DFT results

| Formula | Space group | Case | Theory | Result |
|---|---|---|---|---|
| Pb4SrSe5 | P4/mmm, no. 123 | - | AMSET without the carriers' screening of phonons (r2SCAN's bands fitted to HSE06's, with spin-orbit coupling) | share of polar phonons in the pure crystal's scattering of electrons at 600 K 99 %; ratio of the best axis's peak power factor with electrons at 600 K by AMSET to the worst axis's at that doping 12.0; peak power factor with electrons at 600 K by AMSET along the best axis 9.4 μW/(cm K²); conductivity with 10¹⁹ electrons per cm³ at 600 K by AMSET 163 S/cm; mobility with 10¹⁹ electrons per cm³ at 600 K by AMSET 101 cm²/(V s) |
| Ag2CdSnTe4 | I-4 | temperature: 600, bands: hse06, carriers: electrons, doping: 19 | AMSET without the carriers' screening of phonons (r2SCAN's bands fitted to HSE06's, with spin-orbit coupling) | share of polar phonons in the pure crystal's scattering of electrons at 600 K 92 %; rate at which polar phonons scatter electrons in the pure crystal at 600 K 23.9 per ps; Seebeck coefficient with 10¹⁹ electrons per cm³ at 600 K by AMSET -131 μV/K |
| InKSb4 | C2, no. 5 | temperature: 600, bands: hse06, carriers: electrons, doping: 19 | AMSET without the carriers' screening of phonons (r2SCAN's bands fitted to HSE06's, with spin-orbit coupling) | share of polar phonons in the pure crystal's scattering of electrons at 600 K 83 %; rate at which polar phonons scatter electrons in the pure crystal at 600 K 63.0 per ps; conductivity with 10¹⁹ electrons per cm³ at 600 K by AMSET 63 S/cm; Seebeck coefficient with 10¹⁹ electrons per cm³ at 600 K by AMSET -434 μV/K |